formula & symmetry & case & method & ratio of the largest to the smallest principal lattice thermal conductivity at 300 K in r2SCAN with a Hubbard U correction & mode-averaged phonon linewidth normalized by frequency at 300 K in r2SCAN with a Hubbard U correction [%] & κ$_{C}$/(κ$_{P}$ + κ$_{C}$) at T = 300 K (r2SCAN+U phonon BTE) [%] \\
\hline
RbCoMnO4 & P21/m & temperature: 300 & Boltzmann equation in r²SCAN+U & 9.4 & 1.0 & 3.00 \\